Calculated properties

* Rb2CdCl2Br2 (I4/mmm), neutral Cu_i, 35 atoms per supercell: N12 (remark: doubtful) total spin moment ms of the cell 0.001 μB, highest spin moment of any atom 0.000 μB
* CsLiCd3O4 (Cm), neutral Cd vacancy (site 3 of 3), 27-atom cell: r²SCAN total spin moment ms of the cell 2 μB, highest spin moment of any atom 0.301 μB